Simulation summary

[r²SCAN+rVV10] ferroelectric Pca2_1 Hf0.5Zr0.5O2(001) film sandwiched between Pt(110) electrodes under short-circuit conditions, 8 cation planes thick, ordered alloy, fcc Pt strained to fit the film, abrupt single-domain model, polarization counted from cubic fluorite, polarized from bottom to top, with one O vacancy in the outermost layer at the bottom interface, one per 79 Å², neutral cell, planes counted from the interface that the polarization points away from (remark: not checked against measurements; the electrode is strained by up to 5.7%; an electrode reconstructed): density of states at the Fermi level in cation plane 7 = 0.0031 per eV per cation, density of states at the Fermi level in cation plane 8 = 0.039 per eV per cation
[r2SCAN] amorphous In-Ga-Zn oxide (In:Ga:Zn = 1:3:6), O atom (bonded to 1 In, 1 Ga and 1 Zn; 2.58 Å from the defect) at an O vacancy (charge 0; the missing O was bonded to 2 Ga and 1 Zn; nearest metals Ga at 1.3 Å, Ga at 1.3 Å, Zn at 3.0 Å, Zn at 3.0 Å and Zn at 3.5 Å) (remark: not checked against measurements; a learned potential made the glass; includes a lasting rearrangement of the glass; with the core hole its sign may differ): initial-state O 1s binding-energy shift (relative to its element's mean in the defect-free film) = -0.36 eV, initial-state O 1s binding-energy shift (relative to the same atom without the defect) = -0.17 eV
[DD-PBE0] interstitial Cl in a non-crystalline In-Ga-Zn mixed oxide (In:Ga:Zn = 2:3:1 by moles of metal), site where it relaxes to chloride at q = -1, with Cl–In bonds of 2.56 and 2.74 Å, Fermi level at the CBM, referenced to ½Cl2 (remark: a learned potential made the glass; not checked against measurements; one site in one model; includes a lasting rearrangement of the glass): formation energy (charge -1) = -0.99 eV
[optB86b-vdW] antiparallel bilayer of PtS2 on GaS midway between AbbA BaC and AbbA CbA stacking, sites labeled bottom to top, uppercase for anions and lowercase for cations, strained to the same lattice parameter (remark: not checked against measurements): electrostatic potential step (vacuum above minus below) = -138.3 mV
[HSE06 on r²SCAN+rVV10 geometries] unsupported (110) nanosheet comprising 6 cationic layers of t-HfO2 (P42/nmc), clean surfaces, (2×1) surface unit cell, relaxed under symmetry constraints, indices of the 3.6 × 3.6 × 5.2 Å bulk cell (remark: not checked against measurements; keeps its phase only while its symmetry is held; the k-mesh can miss a band edge): ionisation energy (mean of both faces) = 8.23 eV, electron affinity (mean of both faces) = 3.17 eV, calculated band gap (counting any surface states) = 5.06 eV
[rev-vdW-DF2] surface reaction CCCHCHCHO* + O* ⟶ CCCHCCHO* + OH* on the Cu(111) slab (remark: this method missed its lab check): activation barrier from the separately adsorbed reactants = 0.81 eV
[r2SCAN] CaZnSn in P63/mmc, r2SCAN structure: mean Fermi velocity = 5.80 ×10⁵ m/s
[r2SCAN] a-InGaZnO4 model prepared by cooling at 270 K/ps, O atom (bonded to 3 Ga; 3.75 Å from the defect) at interstitial H (charge -1; as a hydroxyl; nearest metals In at 2.5 Å, In at 2.5 Å, In at 2.8 Å, Zn at 2.8 Å and In at 3.0 Å) (remark: not checked against measurements; a learned potential made the glass; metals trap two of the electrons, and in HSE06 such forms are almost never as stable as charge +1; without the cell's charged background, about 0.2 eV higher per unit of positive charge; with the core hole its sign may differ): initial-state O 1s binding-energy shift (relative to its element's mean in the defect-free film) = 0.85 eV, initial-state O 1s binding-energy shift (relative to the same atom without the defect) = -0.06 eV
[rev-vdW-DF2] the reaction CHCHC* → CHC* + CH* on Si-terminated IrSi(011) (axes b < a < c) (remark: not checked against measurements): reaction energy (each species adsorbed separately) = 1.19 eV
[optB88-vdW//rev-vdW-DF2] cyclic surface species [C(CH(CH3)2)CH2CH2C(CH3)CHCH] on Ru(10-11) (remark: the same calculation in rev-vdW-DF2 missed its lab check on binding energies; some starts fell apart, so it may be short-lived): harmonic free energy of adsorption at 10 Pa (200 °C) = -1.42 eV, harmonic free energy of adsorption at 10 Pa (300 °C) = -1.12 eV, harmonic free energy of adsorption at 10 Pa (400 °C) = -0.81 eV
[harmonic transition-state theory on RPBE//rev-vdW-DF2] loss of one H atom from adsorbed SiHBr3 to the surface, forming SiBr3* and H*, on Si-terminated TaSi2(10-12) (remark: the saddle is mainly another motion than the bond's breaking; the reactant is unbound in this method, so this means little): log10 of the forward rate constant in s⁻¹ (200 °C) = 10.6, log10 of the forward rate constant in s⁻¹ (300 °C) = 10.9, log10 of the forward rate constant in s⁻¹ (400 °C) = 11.1
[ωB97M-V//ωB97X-D3(BJ)] the gas-phase dissociative electron attachment e⁻ + ZnCl(NEt2) → Zn(NEt2) + Cl⁻ (remark: not checked against measurements): thermochemical threshold energy at 0 K = 1.11 eV
[r2SCAN] amorphous In-Ga oxide (In:Ga = 1:5), O atom (bonded to 3 Ga; 3.13 Å from the defect) at interstitial H (charge +1; as a hydroxyl; nearest metals Ga at 2.3 Å, Ga at 2.4 Å, Ga at 2.5 Å, In at 3.1 Å and In at 3.2 Å) (remark: such values missed their lab check; a learned potential made the glass): quadrupole coupling C_Q of ¹⁷O = 4.80 MHz, field-gradient asymmetry η = 0.50
[PBEsol] anatase TiO2, (001) film strained 50% of the way to the lattice of SrRuO3, space group I41/amd, the ideal anatase cell's axes a ≤ b, single domain at 0 K and fixed strain (remark: the same calculation in r2SCAN+rVV10 missed its lab check): permittivity between fields of ±1 MV/cm (normal to the film) = 28.5, polarization induced by 1 MV/cm (normal to the film) = 2.43 μC/cm², energy density stored at 1 MV/cm (normal to the film) = 1.21 J/cm³
[transition-state theory on optB88-vdW//r²SCAN+rVV10 (no better than guessing on published processes)] bare Cu(111) surface relative to amorphous Al2O3 with 7.2 OH nm⁻², initial uptake of bis(cyclopentadienyl)cobalt with no inhibitor, at 10 Pa precursor (remark: r2SCAN+rVV10 missed its lab check on sticking probabilities; first steps on ideal surfaces, not a film's selectivity; one patch of a glass that a learned potential made; the slab has a lower form; this approach missed its lab check on selectivity; uptake on Cu(111) may be too high): log10 of the uptake rate on Cu(111) over that on Al2O3 (150 °C) = 8.4, log10 of the uptake rate on Cu(111) over that on Al2O3 (250 °C) = 5.8, log10 of the uptake rate on Cu(111) over that on Al2O3 (350 °C) = 4.1
[transition-state theory on ωB97M-V//r²SCAN+rVV10] model SiOCH: methylated a-SiO2, 2.8 Si-CH3 nm⁻², 1.4 OH nm⁻², reaction O-H* + Mo(NtBu)2(NMe2)2 → O-Mo(NtBu)2(NMe2)* + HNMe2 (Mo(NtBu)2(NMe2)2 = bis(tert-butylimido)bis(dimethylamido)molybdenum), cell footprint 1.45 nm², gas pressure set to 10 Pa (remark: not checked against measurements; one patch of a glass that a learned potential made; the slab may have a lower form): Arrhenius activation energy of desorption of the gaseous product (250 °C) = 0.73 eV, log10 of the rate constant of desorption of the gaseous product in s⁻¹ (250 °C) = 11.2
[r2SCAN] wurtzite GaN alloyed with Zn and Ti at 25% and 25% of the cation sites, respectively, σ = 0, Ga24Zn12Ti12N48 SQS (one configuration), lowest path found for P reversal of 48 f.u., no constraint on the path (remark: not checked against measurements): switching barrier = 86.1 meV per formula unit
[RPBE//rev-vdW-DF2] AlFI2 adsorbed on Al/Ni-terminated NiAl(110) (remark: the same calculation in rev-vdW-DF2 missed its lab check on binding energies; a bond is so stretched that an adsorbate may be little more than its pieces; some starts fell apart, so it may be short-lived): harmonic free energy of adsorption at 10 Pa (200 °C) = 0.32 eV, harmonic free energy of adsorption at 10 Pa (300 °C) = 0.60 eV, harmonic free energy of adsorption at 10 Pa (400 °C) = 0.87 eV
[r2SCAN] amorphous InGaZnO_x (In/Ga/Zn molar ratio 1/1/4), Zn atom (neighbours O at 1.92, 1.93, 2.02 and 2.04 Å; nearest metal Ga at 2.88 Å; 2.36 Å from the defect) at interstitial H (charge 0; as H on metal; nearest metals Zn at 1.8 Å, Zn at 2.1 Å, Ga at 2.4 Å, Zn at 2.4 Å and Zn at 2.9 Å) (remark: a learned potential made the glass; the isotropic part lacks core polarization; this form is never the stable one in HSE06): isotropic ⁶⁷Zn hyperfine coupling = -10.8 MHz, principal ⁶⁷Zn hyperfine value (smallest in size) = -10.2 MHz, principal ⁶⁷Zn hyperfine value (middle in size) = -10.6 MHz, principal ⁶⁷Zn hyperfine value (largest in size) = -11.6 MHz
[scalar-relativistic r²SCAN] F–Hg pair (neutral atoms, isolated), lowest state found, referenced to the free atoms (remark: not checked against measurements): interaction energy (2 Å apart) = -1.676 eV
[rev-vdW-DF2] C2/Si-terminated CoSi2(111) with an O precoverage of 8.1 nm⁻², 1.12 nm² of surface per periodic cell (remark: this method missed its lab check on clean surfaces; the surface itself rearranges; the layer rearranges into a lower form than its reference; an adsorbed state may be short-lived; the layer has a lower arrangement that the search missed; the search may have missed a lower arrangement of the layer; may include a further rebuilding of the surface): formation energy (against CH4(g) and H2(g)) = 3.80 eV, change in adsorption energy from the clean surface (positive if weaker) = -0.31 eV
[RPBE ΔSCF on r²SCAN+rVV10 geometries] gaseous trimethylindium (InMe3), In atom (bonded to 3 C), in the isolated-molecule limit (remark: its lab check passed, but lacked some of these elements; its calibration, in a metal, may not carry over): core-level In 3d5/2 binding energy (from the vacuum level, calibrated to one measured line) = 450.40 eV
[r2SCAN] amorphous In-Ga-Zn oxide (In:Ga:Zn = 5:1:6), In atom (bonded to 5 O and 1 H; to 6 O without the defect; 1.83 Å from the defect) at an O vacancy holding one H (charge -1; as H on metal; the missing O was bonded to 1 In, 1 Ga and 2 Zn; nearest metals Zn at 1.9 Å, Ga at 1.9 Å, In at 2.2 Å, Zn at 2.3 Å and Zn at 3.4 Å) (remark: such values missed their lab check, which had only other elements; a learned potential made the glass; it may ionize in a larger cell; metals trap two of the electrons, and in HSE06 such forms are almost never as stable as charge +1; the sign means little, as η is near 1): quadrupole coupling C_Q of ¹¹⁵In = -137 MHz, field-gradient asymmetry η = 0.92
[r²SCAN+rVV10//rev-vdW-DF2] HfHN(ads) → HfH(ads) + N(ads) on HfN(100) (Hf/N termination) (remark: this method puts whole depositions too far uphill; the program warned about an electronic state): reaction energy (each species adsorbed separately) = 2.81 eV